## a-SiO<sub>2</sub> surface at a coverage of 4.1 Si-CH<sub>3</sub> nm⁻², etch step (*O)3Si(CH3) + HF(g) + NH3(g) → (*O)2SiF(CH3) + *OH + NH3(g) (HF breaking the Si-O back bond, with NH3 as the proton's relay), at the Si that starts bonded to O at 1.61, O at 1.64, O at 1.66 and C at 1.84 Å, whose 1.66 Å bond breaks, 1.45 nm² cell
HSE06-D3(BJ)//r2SCAN+rVV10 results
remark: r2SCAN+rVV10 missed its lab check on barriers; may include the release of crowding strain; one patch of a glass that a learned potential made; one site of one small amorphous model
activation barrier (from the adsorbed state): 0.53 eV
transition-state energy (relative to the separated reactants): -0.68 eV
reverse barrier (from the adsorbed products): 1.65 eV

## Cu2O(100) with 5.6 bridging OH per nm² (a model of copper's native oxide), reaction C2H3O2* + H2 → AcOH + H* at a full inhibitor layer of acetic acid (bound by AcOH + OH* → C2H3O2* + H2O; 5.6 per nm²), 1.43 nm² cell
HSE06-D3(BJ)//r2SCAN+rVV10 results
remark: r2SCAN+rVV10 missed its lab check on layers' densities and losses; a lower path may exist; the reference surface relaxed to a lower form
activation barrier (from the adsorbed state): 0.78 eV
transition-state energy (relative to the separated reactants): 0.74 eV

## OH-terminated amorphous HfO<sub>2</sub> (6.7 OH nm⁻²), reaction ZrCl4 → ZrCl3* + Cl*, 1.19 nm² cell
HSE06-D3(BJ)//r2SCAN+rVV10 results
remark: r2SCAN+rVV10 missed its lab check on barriers; includes a surface proton's move; one patch of a glass that a learned potential made
activation barrier (from the adsorbed state): 0.93 eV

## H/Si(001)-(2×1), H-covered everywhere but the reaction site, reaction SiH4(g) → SiH3* + H* (dissociative adsorption) at the two atoms of one dimer (bare Si and bare Si), 2.36 nm² cell
rev-vdW-DF2//r2SCAN+rVV10 results
remark: r2SCAN+rVV10 missed its lab check on barriers
activation barrier (from the adsorbed state): 0.28 eV
transition-state energy (relative to the separated reactants): 0.00 eV
reverse barrier: 2.15 eV
overall barrier (largest rise from any state to a later one): 0.28 eV

## AlN(0001), with NH2 on three in four of the top Al atoms and NH3 on the rest, carrying the product of Ru(tmm)(CO)3 → Ru(tmm)(CO)2* + CO, reaction Ru(tmm)(CO)2* + H2 → Ru(tmm)(CO)2(H2) (which leaves the surface), 1.00 nm² cell
HSE06-D3(BJ)//r2SCAN+rVV10 results
remark: not checked against measurements; the polar slab has an unscreened field; the precursor's own reaction is doubtful
activation barrier (from the adsorbed state): 0.83 eV
transition-state energy (relative to the separated reactants): 0.73 eV
reaction energy (from the separated reactants to the adsorbed products): -0.10 eV
reaction energy (from the separated reactants to the separated products): 0.43 eV
desorption energy of the gaseous product: 0.53 eV

## Si<sub>0.5</sub>Ge<sub>0.5</sub>(100) with Si–OH and Ge–H on every dimer, alternating between the two sides of the row, etch step (*Ge)(*GeH)(*Si)Si(OH) + HCl(g) → (*Ge)(*GeH)(*Si)SiCl + H2O(g) (HCl replacing OH), at the Si that starts bonded to O at 1.66, Si at 2.36, Ge at 2.40 and Ge at 2.47 Å, whose 1.66 Å bond breaks, 1.22 nm² cell
HSE06-D3(BJ)//r2SCAN+rVV10 with a CCSD(T) cluster correction results
remark: r2SCAN+rVV10 missed its lab check on barriers; one random arrangement of the alloy
activation barrier (from the adsorbed state): 0.95 eV
transition-state energy (relative to the separated reactants): 0.54 eV
reverse barrier (from the adsorbed products): 1.14 eV

## (10-10) surface of fluorinated wurtzite-type ZnO, 11.9 F atoms/nm², etch step *ZnF2 + HF(g) → *ZnF2-F + H (on 1 O) (HF splitting its H-F bond), 1.34 nm² cell
r2SCAN+rVV10 results
remark: not checked against measurements; no saddle was found; the barrier from the intact adsorbed state is unknown; the surface is metastable, as it has a lower form
activation barrier (from the start of the path): 0.00 eV

## clean (0001) surface of ruthenium, reaction Hf(NO3)4 → Hf(NO3)4* (between the inhibitors) at a full inhibitor layer of acetylacetone (enol) (bound by Hacac → C5H7O2* + ½ H2; 2.5 per nm²), 1.57 nm² cell
optB88-vdW//r2SCAN+rVV10 results
remark: not checked against measurements; the adsorbed precursor is ionized, so this holds only at about one per cell; the inhibitors move aside, over an unknown barrier; the top may be a constrained point on the way into the layer
activation barrier (from the adsorbed state): 0.81 eV

## OH-terminated a-MoO<sub>3</sub> (4.1 OH/nm²) as a model for molybdenum native oxide, reaction Hf(NMe2)4 → Hf(NMe2)3* + NMe2* (Hf(NMe2)4 = tetrakis(dimethylamido)hafnium) at a full inhibitor layer of ethanol (bound by EtOH + OH* → C2H5O* + H2O; 3.4 per nm²), less one molecule per cell,, 1.46 nm² cell
optB88-vdW//r2SCAN+rVV10 results
remark: not checked against measurements; a structure isn't fully relaxed; from a constrained structure, not a true saddle; one patch of a glass that a learned potential made
activation barrier (from the adsorbed state): 0.43 eV

## Mo(110) + 0.9 F nm⁻² (terrace), etch step *MoO2F + *F → MoO2F2(g) (the Mo is an adatom, and takes F from the terrace), 1.12 nm² cell
RPBE//r2SCAN+rVV10 results
remark: not checked against measurements
activation barrier: 0.62 eV
reverse barrier (from the adsorbed products): 0.13 eV
overall barrier (largest rise from any state to a later one, desorption included): 2.59 eV

## 4H-SiC(0001) slab whose top-layer Si atoms are each capped with a single H, etch step (*C)SiH3 + H(g) → *C• + SiH4(g) (H• breaking the last Si-C back bond, from the Si side; once the site has reacted with 2 H2), 0.98 nm² cell
RPBE//r2SCAN+rVV10 results
remark: r2SCAN+rVV10 missed its lab check on barriers; a lower path may exist; on the hexagonally stacked one of this polytype's two terraces; other bonds change too; semilocal DFT tends to lower or remove radicals' barriers
activation barrier (from the adsorbed state): 0.01 eV
transition-state energy (relative to the separated reactants): 0.07 eV
overall barrier (largest rise from any state to a later one, desorption included): 0.07 eV

## Nb(110) with 7.3 F per nm² on its terrace, etch step *NbOF + *F → NbOF2(g) (the Nb is an adatom, and takes F from the terrace), 1.23 nm² cell
RPBE//r2SCAN+rVV10 results
remark: not checked against measurements
activation barrier: 0.72 eV
reverse barrier (from the adsorbed products): 0.36 eV

## clean rhodium (111) surface, reaction Me* + H* → CH4 (ligand's removal by adsorbed hydrogen; following CH4 → Me* + H*), 0.99 nm² cell
rev-vdW-DF2//r2SCAN+rVV10 results
remark: not checked against measurements; its electronic state is in doubt; r2SCAN+rVV10's magnetism here may be an artefact; the reference surface isn't in its lowest form
activation barrier: 0.54 eV
reverse barrier (from the adsorbed products): 0.62 eV

## amorphous Si<sub>3</sub>N<sub>4</sub> with 4.3×10¹⁴ cm⁻² NH<sub>2</sub> and 4.3×10¹⁴ cm⁻² NH, reaction NH2* + benzaldehyde → N=C7H6* + H2O, 1.16 nm² cell
rev-vdW-DF2//r2SCAN+rVV10 results
remark: r2SCAN+rVV10 missed its lab check on barriers; its edge-sharing tetrahedra may be unusually reactive; one patch of a glass that a learned potential made; the saddle may be that of another motion; the slab has a lower form
activation barrier (from the adsorbed state): 1.54 eV
transition-state energy (relative to the separated reactants): 0.82 eV

## HfF4(100) with one added HfF4 unit, ligand transfer F* + AlCl(CH3)2 → Cl* + AlF(CH3)2, which hands Cl to the added Hf atom (originally bonded to 6 F), 1.52 nm² cell
RPBE//r2SCAN+rVV10 results
remark: r2SCAN+rVV10 missed its lab check on barriers; a barrierless path may exist; a higher saddle may lie on the way; a lower path may exist
activation barrier (from the adsorbed state): 0.49 eV
transition-state energy (relative to the separated reactants): -0.25 eV
reverse barrier (from the adsorbed products): 0.49 eV
overall barrier (largest rise from any state to a later one, desorption included): 0.89 eV

## bare Cu(111), reaction SiMe3(NHSiMe3) → SiMe3* + NHSiMe3* (SiMe3(NHSiMe3) = hexamethyldisilazane), 0.88 nm² cell
optB88-vdW//r2SCAN+rVV10 results
remark: r2SCAN+rVV10 missed its lab check on barriers; crowded by its periodic images
activation barrier (from the adsorbed state): 1.80 eV
transition-state energy (relative to the separated reactants): 0.94 eV

## bare TiN(100), reaction [C5H4N]* + Ru(PhEt)(Et-chd) → [C5H4N]Ru(PhEt)* + Et-chd (Ru(PhEt)(Et-chd) = (1-ethyl-1,4-cyclohexadiene)(ethylbenzene)ruthenium) at a full inhibitor layer of pyridine (bound by pyridine → C5H4N* + ½ H2; 4.5 per nm²), 1.78 nm² cell
r2SCAN+rVV10 results
remark: not checked against measurements; from a constrained structure, not a true saddle; its electronic state is in doubt
activation barrier (from the adsorbed state): 6.19 eV

## bare W(110), reaction PhCOOH → C7H5O2* + H* (by O-H scission; PhCOOH = benzoic acid), 1.13 nm² cell
r2SCAN+rVV10 results
remark: this method missed its lab check on barriers
activation barrier (from the adsorbed state): 0.43 eV
transition-state energy (relative to the separated reactants): -3.97 eV

## clean Ge(001)-(2×1), reaction SiHCl3(g) → SiCl3* + H* (dissociative adsorption) at the two atoms of one dimer (bare Ge and bare Ge), 2.56 nm² cell
rev-vdW-DF2//r2SCAN+rVV10 results
remark: r2SCAN+rVV10 missed its lab check on barriers
activation barrier (from the adsorbed state): 0.59 eV
transition-state energy (relative to the separated reactants): 0.18 eV
reverse barrier: 1.60 eV
overall barrier (largest rise from any state to a later one): 0.59 eV

## amorphous Al2O3 with 7.2 OH per nm², reaction O-H* + HfCp2Cl2 → O-Hf(C5H5)Cl2* + CpH (HfCp2Cl2 = dichlorobis(cyclopentadienyl)hafnium), 1.11 nm² cell
rev-vdW-DF2//r2SCAN+rVV10 results
remark: r2SCAN+rVV10 missed its lab check on barriers; one patch of a glass that a learned potential made; the slab has a lower form
activation barrier (from the adsorbed state): 0.87 eV
transition-state energy (relative to the separated reactants): -0.32 eV

## clean Al<sub>0.5</sub>Ga<sub>0.5</sub>As(110) surface, reaction PH3(g) → PH2* + H* (dissociative adsorption; PH2 goes to the Ga atom and H to the As atom) at two bonded surface atoms (bare Ga and bare As), 1.36 nm² cell
ωB97M-V//r2SCAN+rVV10 results
remark: r2SCAN+rVV10 missed its lab check on barriers; one random arrangement of the alloy
activation barrier (from the adsorbed state): 1.70 eV
transition-state energy (relative to the separated reactants): 0.91 eV
reverse barrier: 1.44 eV

## In<sub>0.5</sub>Ga<sub>0.5</sub>As(110) at zero adsorbate coverage, etch step *AsH2 + *AsH → *As + AsH3(g) (AsH3 forming from AsH2 and a neighbouring AsH; once the site has reacted with 3 HF), 1.46 nm² cell
r2SCAN+rVV10 results
remark: not checked against measurements; a higher saddle may lie on the way; the alloy is an ordered stand-in; the initial surface may have a lower form; the saddle covers only a later part of the step
activation barrier: 0.90 eV

## non-crystalline SiOCN with 11 atom % H (represented by Si<sub>40</sub>O<sub>40</sub>N<sub>18</sub>C<sub>10</sub>H<sub>14</sub>), reaction Si-C + NH3 → Si-NH2 + H-C of one molecule with one Si-C bond, at one 1.84 Å bond picked as typical, with the attacked Si bonded to 1 O and 3 C, and the leaving C to 2 H and 2 Si at angles of 105°, 109° and 114° to the bond
r2SCAN on r2SCAN+rVV10 geometries results
remark: barely checked against measurements; the glass is a bond-switching model; other bonds change too; probably about 0.2 eV too low, to judge by coupled cluster on molecules; includes the molecule's move from another atom, where it may react more easily
activation barrier (from the molecule's lowest state beside the bond): 3.21 eV

## hydroxylated β-Ga2O3(010), with 5.8 terminal OH and 5.8 bridging OH per nm², reaction (O)2GaEt* + H2O → (O)2Ga(OH)* + C2H6 (co-reactant's ligand exchange; following O-H* + GaEt3 → O-GaEt2* + C2H6 and then O-H* + O-GaEt2* → (O)2GaEt* + C2H6; the grafted Ga is bonded to two O and two OH of the surface), 1.37 nm² cell
rev-vdW-DF2//r2SCAN+rVV10 results
remark: r2SCAN+rVV10 missed its lab check on barriers; a higher saddle may lie on the way; the barrier may be largely the molecule's release from another site
activation barrier (from the adsorbed state): 1.39 eV
transition-state energy (relative to the separated reactants): 0.39 eV
reverse barrier (from the adsorbed products): 1.09 eV

## fluorinated monoclinic ZrO2(-111), with 18.0 F per nm², etch step *ZrF5 + HF(g) → *ZrF5-F + H (on 1 O) (HF splitting its H-F bond), 1.33 nm² cell
rev-vdW-DF2//r2SCAN+rVV10 results
remark: not checked against measurements; a lower path may exist; a surface atom is also pulled from its site; the surface is metastable, as it has a lower form
activation barrier (from the adsorbed state): 1.46 eV
transition-state energy (relative to the separated reactants): 0.85 eV
reverse barrier: 0.33 eV